r2SCAN-D4//ωB97X-D3(BJ) gives the gas-phase oxidative addition Rh(MeCp) + Cl2 → Rh(MeCp)Cl2 (remark: the same calculation in ωB97M-V missed its lab check on transition metals' reaction enthalpies) a reaction enthalpy at 298 K of -503.4 kJ/mol.

ωB97M-V//ωB97X-D3(BJ) gives the gas-phase abstraction Ru(CH3)Cp(CO)2 + NH2 → Ru(CH2)Cp(CO)2 + NH3 (remark: this method missed its lab check on transition metals' reaction enthalpies) a reaction enthalpy at 298 K of -31.2 kJ/mol, a Gibbs energy of reaction at 100 °C and 1 bar of -36.4 kJ/mol, a Gibbs energy of reaction at 200 °C and 1 bar of -37.8 kJ/mol, a Gibbs energy of reaction at 300 °C and 1 bar of -39.3 kJ/mol and a Gibbs energy of reaction at 400 °C and 1 bar of -40.8 kJ/mol.

r2SCAN-D4//ωB97X-D3(BJ) predicts that the gas-phase abstraction Rh(MeCp)(chd) + Cl → Rh(cyclo[CH2CHCHCHCHCH])(MeCp) + HCl (chd: 1,3-cyclohexadiene) (remark: the same calculation in ωB97M-V missed its lab check on transition metals' reaction enthalpies) has a reaction enthalpy at 298 K of -93.6 kJ/mol.

PBE0-D3(BJ)//ωB97X-D3(BJ) gives the gas-phase abstraction Ru(CH2CHCH2)2(cod) + OH → Ru(cyclo[CH2CH2CHCHCH2CHCHCH])(CH2CHCH2)2 + H2O (cod: 1,5-cyclooctadiene) (remark: the same calculation in ωB97M-V missed its lab check on transition metals' reaction enthalpies) a reaction enthalpy at 298 K of -87.4 kJ/mol.

PBE0-D3(BJ)//ωB97X-D3(BJ) predicts that the gas-phase protolysis Cu(P(CH3)3)(acac) + HCl → Cu(P(CH3)3)Cl + Hacac (Hacac: acetylacetone (enol), acac: acetylacetonate) (remark: the same calculation in ωB97M-V missed its lab check on transition metals' reaction enthalpies) has a reaction enthalpy at 298 K of -54.1 kJ/mol.

PBE0-D3(BJ)//ωB97X-D3(BJ) gives the exchange reaction ScH2Br(g) + SiH4(g) → ScH3(g) + SiH3Br(g) (remark: not checked against measurements) a reaction enthalpy at 298 K of 148.5 kJ/mol.

CCSD(T)//ωB97X-D3(BJ) predicts that the exchange reaction MoOCl3(g) + Al(C2H5)3(g) → MoO(C2H5)Cl2(g) + Al(C2H5)2Cl(g) (remark: not checked against measurements) has a reaction enthalpy at 298 K of -104.7 kJ/mol.

r2SCAN-D4//ωB97X-D3(BJ) gives the protonolysis reaction SiH2(CH3)2(g) + H2(g) → SiH3CH3(g) + CH4(g) a reaction enthalpy at 298 K of -12.4 kJ/mol.

PW6B95-D3(BJ)//ωB97X-D3(BJ) gives the gas-phase activation of NH3 by Ir(acac)(CO)2 to give the oxidative-addition product IrH(acac)(NH2)(CO)2 (acac: acetylacetonate) (remark: the same calculation in ωB97M-V missed its lab check on transition metals' reaction enthalpies) a reaction enthalpy at 298 K of 69.4 kJ/mol.

r2SCAN-D4//ωB97X-D3(BJ) gives the protonolysis reaction MoOF4(g) + H2O2(g) → MoO(OOH)F3(g) + HF(g) (remark: the same calculation in ωB97M-V missed its lab check on transition metals' reaction enthalpies) a reaction enthalpy at 298 K of 1.6 kJ/mol.

PBE0-D3(BJ)//ωB97X-D3(BJ) gives gas-phase protolytic ligand exchange between Al(CH3)2Cl and HN(CH3)2 forming Al(N(CH3)2)(CH3)Cl and CH4 a reaction enthalpy at 298 K of -91.3 kJ/mol.

PW6B95-D3(BJ)//ωB97X-D3(BJ) (ωB97X-V for some structures) predicts that the vapor-phase conversion of Ru(C6H6) into RuH(SiCl3)(C6H6) via SiHCl3 oxidative addition (remark: the same calculation in ωB97M-V missed its lab check on transition metals' reaction enthalpies; an atom bridges the metal and another atom in the product) has a reaction enthalpy at 298 K of -245.5 kJ/mol.